DFT results

MgMo3Co4Ge4 (I-42m), (101) surface, NM calculation / r2SCAN+rVV10 / surface energy 2.65 J/m2
Ba2SrSeO6 (Fm-3m), (100) surface / DFT (r2SCAN) / surface energy 0.88 J/m2
chalcopyrite BeSiN2 (I-42d), (102) surface / DFT (r2SCAN) / surface energy 2.86 J/m2
HfSnSe3 (Pnma), (001) surface / DFT (r2SCAN) / surface energy 0.08 J/m2
AuCd (P213), (210) surface / DFT (r2SCAN) / surface energy 0.81 J/m2
η-Fe5Si3, (10-12) surface / DFT (r2SCAN) / surface energy 1.80 J/m2
CoPd3S (R-3c), (02-21) surface / DFT-PBEsol / surface energy 1.33 J/m2
LaMn2Ge2H (I4mm), (114) surface / DFT (r2SCAN) / surface energy 0.93 J/m2
LiZn2ScS4 (P-3m1), (0001) surface / r2SCAN+rVV10 / surface energy 0.55 J/m2
La3Mg4Sb5O21 (C2), (001) surface / r2SCAN+U / surface energy 2.03 J/m2
PON (I212121), (011) surface / DFT (r2SCAN) / surface energy 1.26 J/m2
YFe3Co2 (P6/mmm), (21-31) surface / DFT (r2SCAN) / surface energy 2.10 J/m2
Mn3PdF8 (P2), (110) surface / r2SCAN+U / surface energy 0.60 J/m2
CrCl (I4/mmm), (112) surface / DFT (r2SCAN) (remark: perhaps lowered by a distortion) / surface energy 0.14 J/m2
MgZr2O2N2 (F-43m), (100) surface / DFT (r2SCAN) / surface energy 1.29 J/m2
FeCo3 (P-6m2), (0001) surface, another cut / DFT (r2SCAN) / surface energy 2.32 J/m2